LiInSiO4 in Pnma by r2SCAN+rVV10 → ρ 4.65 g cm⁻³, decomposition energy (negative if stable) -11 meV/atom, cohesion energy 5.47 eV per atom